First-principles data

| formula | space group | case | functional | result |
|---|---|---|---|---|
| MgPb₂S₂Se | Imm2 | -4.5% biaxial (001) strain at constant perpendicular cell length | PBEsol | ⟨d_NN⟩ 2.689 angstrom; min. Mg–1NN distance 2.539 angstrom; d_max from Mg to its first coordination shell 2.807 angstrom |
| tantalum pentoxide | Pmmn | +0.75% [001] uniaxial strain | revPBE | directionally averaged hole effective mass (harmonic mean) 2.250 m_e |